Calculated properties

Q: What does r2SCAN meta-GGA give for Zr2TiPd4Sb4 (I-42m)?
A: The strongest infrared line wavenumber is 212 1/cm, the IIR of the strongest band is 724 km/mol, the infrared intensity sum is 1937 km/mol and the frequency of the highest polar LO mode is 238 1/cm.

Task: estimate the r2SCAN+rVV10 and r2SCAN result for tetragonal TmAgTe₂.
Answer: strongest infrared line wavenumber 116 1/cm, IIR of the strongest band 260 km/mol, infrared intensity sum 694 km/mol and frequency of the highest polar LO mode 167 1/cm

Task: estimate the r2SCAN meta-GGA result for aluminum nitride (AlN).
Answer: strongest infrared line wavenumber 677 1/cm, IIR of the strongest band 1350 km/mol, infrared intensity sum 2110 km/mol and frequency of the highest polar LO mode 924 1/cm
In experiments on it, the zone-centre LO phonon is 910 cm⁻¹.

Q: What does r2SCAN meta-GGA give for ScGa₃N₄ (Cm)?
A: The strongest infrared line wavenumber is 490 1/cm, the IIR of the strongest band is 2383 km/mol, the infrared intensity sum is 8222 km/mol and the frequency of the highest polar LO mode is 739 1/cm.

Task: estimate the r2SCAN+U and HSE06 result for Y₂CuFeO₆ (P2₁/c).
Answer: strongest infrared line wavenumber 345 1/cm, IIR of the strongest band 1497 km/mol, infrared intensity sum 9862 km/mol and frequency of the highest polar LO mode 632 1/cm

Q: What does r2SCAN+U+rVV10 and HSE06 give for CsVI₃ (P6₃/mmc)?
A: The strongest infrared line wavenumber is 181 1/cm, the IIR of the strongest band is 100 km/mol, the infrared intensity sum is 252 km/mol and the frequency of the highest polar LO mode is 213 1/cm.

Task: estimate the r2SCAN and HSE06 result for Zn2MnPd2O8 (C2/m).
Answer: strongest infrared line wavenumber 485 1/cm, IIR of the strongest band 2265 km/mol, infrared intensity sum 8733 km/mol and frequency of the highest polar LO mode 710 1/cm

Task: estimate the r2SCAN+rVV10 and HSE06 result for copper iodate (Cu(IO₃)₂) (P2₁/m).
Answer: strongest infrared line wavenumber 658 1/cm, IIR of the strongest band 1992 km/mol, infrared intensity sum 6352 km/mol and frequency of the highest polar LO mode 847 1/cm

Q: What does r2SCAN+rVV10 and r2SCAN give for orthorhombic calcium chloride (Pnnm)?
A: The strongest infrared line wavenumber is 228 1/cm, the IIR of the strongest band is 239 km/mol, the infrared intensity sum is 664 km/mol and the frequency of the highest polar LO mode is 325 1/cm.

Task: estimate the r2SCAN meta-GGA result for Mg₂Nb₂O₇ (C2/m).
Answer: strongest infrared line wavenumber 739 1/cm, IIR of the strongest band 2491 km/mol, infrared intensity sum 11509 km/mol and frequency of the highest polar LO mode 1011 1/cm

Q: What does r2SCAN meta-GGA give for CaScS2F (P4/nmm)?
A: The strongest infrared line wavenumber is 210 1/cm, the IIR of the strongest band is 984 km/mol, the infrared intensity sum is 2948 km/mol and the frequency of the highest polar LO mode is 472 1/cm.

Q: What does r2SCAN meta-GGA give for LiSi₂N₃ (Cmc2₁)?
A: The strongest infrared line wavenumber is 813 1/cm, the IIR of the strongest band is 1467 km/mol, the infrared intensity sum is 6853 km/mol and the frequency of the highest polar LO mode is 1224 1/cm.